CaB2O3F2 (P31m, #157)
functional: HSE06 hybrid DFT
ρ: 3.243 g/cm³
average nearest-neighbour interatomic distance: 1.571 Å
a: 4.407 Å
c-axis length: 4.495 Å
mean Ca-site bond distance (CN = 9): 2.589 Å

ordered Sc0.2In0.4Al0.4N (R3m, #160), R3m configuration, 10% heteroatomic pairs
functional: r2SCAN meta-GGA
ρ: 4.984 g/cm³
average nearest-neighbour interatomic distance: 1.996 Å
a: 3.335 Å
c-axis length: 82.74 Å

C7H3F2Sb (P21/m)
functional: r2SCAN+D3(BJ)
ρ: 2.472 g/cm³
average nearest-neighbour interatomic distance: 1.292 Å
a: 3.387 Å
cell length b: 7.411 Å
c-axis length: 13.29 Å
β (conventional cell): 96.01 degrees

CoPd4Ni2Fe (P4mm)
functional: DFT (PBEsol)
ρ: 10.68 g/cm³
average nearest-neighbour interatomic distance: 2.600 Å
a: 2.654 Å
c-axis length: 14.52 Å
mean Fe-site bond distance (CN = 12): 2.641 Å

fcc Cu
functional: DFT (PBEsol)
ρ: 9.295 g/cm³
average nearest-neighbour interatomic distance: 2.523 Å
a: 3.568 Å
mean Cu-site bond distance (CN = 12): 2.523 Å
lab value: density = 8.9 g/cm³ (fcc), a = 3.608 Å (fcc, 293 K)

lithium titanium lead oxide LiTi2PbO6 (C2/c, #15)
functional: r2SCAN meta-GGA
ρ: 4.929 g/cm³
average nearest-neighbour interatomic distance: 1.893 Å
a: 9.370 Å
cell length b: 10.41 Å
c-axis length: 6.182 Å
β (conventional cell): 114.9 degrees

SnB2ZrO6 (R-3, #148)
functional: r2SCAN meta-GGA
ρ: 4.474 g/cm³
average nearest-neighbour interatomic distance: 1.567 Å
a: 5.050 Å
c-axis length: 16.51 Å
mean Zr-site bond distance (CN = 6): 2.097 Å

Cd5Pb2S6Se (R3m, #160)
functional: r2SCAN meta-GGA
ρ: 5.219 g/cm³
average nearest-neighbour interatomic distance: 2.601 Å
a: 4.202 Å
c-axis length: 77.89 Å
mean Pb-site bond distance (CN = 4): 2.883 Å

Pt-Ni compound PtNi2 (P-3m1, #164)
functional: DFT (PBEsol)
ρ: 14.09 g/cm³
average nearest-neighbour interatomic distance: 2.486 Å
a: 2.626 Å
c-axis length: 6.168 Å
mean Pt-site bond distance (CN = 12): 2.625 Å

Tl2Cu2SnSe4 (C2/m)
functional: r2SCAN meta-GGA
ρ: 7.395 g/cm³
average nearest-neighbour interatomic distance: 2.691 Å
a: 15.01 Å
cell length b: 3.995 Å
c-axis length: 7.813 Å
β (conventional cell): 111.5 degrees

CuGeP2 (Pmm2, #25)
functional: r2SCAN meta-GGA
ρ: 4.456 g/cm³
average nearest-neighbour interatomic distance: 2.278 Å

pyrochlore In2Ge2O7, uniaxial strain ε = +1.2% along [110]
functional: HSE06 hybrid DFT
ρ: 7.006 g/cm³
average nearest-neighbour interatomic distance: 1.940 Å
min. Ge–1NN distance: 1.867 Å
d_max from Ge to its first coordination shell: 1.905 Å
mean lateral strain ε_lat: -0.400 %

scandium iron telluride Sc7Fe2Te2 (Imm2, #44)
functional: DFT (PBEsol)
ρ: 5.033 g/cm³
average nearest-neighbour interatomic distance: 2.666 Å
a: 3.640 Å
cell length b: 14.41 Å
c-axis length: 8.575 Å
mean Fe-site bond distance (CN = 7): 2.636 Å

Hf2Rh (I4/mmm)
functional: r2SCAN meta-GGA
ρ: 13.79 g/cm³
average nearest-neighbour interatomic distance: 2.819 Å
a: 3.238 Å
c-axis length: 10.57 Å
mean Hf-site bond distance (CN = 14): 3.093 Å

Ca-Ir-Ga compound CaIrGa6 (P4/mmm, #123)
functional: r2SCAN meta-GGA
ρ: 7.231 g/cm³
average nearest-neighbour interatomic distance: 2.598 Å
a: 4.236 Å
c-axis length: 8.329 Å
mean Ir-site bond distance (CN = 8): 2.540 Å

barium hafnium niobium selenide Ba2HfNbSe6 (P4/mmm, #123)
functional: r2SCAN meta-GGA
ρ: 6.151 g/cm³
average nearest-neighbour interatomic distance: 2.788 Å
a: 5.165 Å
c-axis length: 10.32 Å
mean Ba-site bond distance (CN = 12): 3.651 Å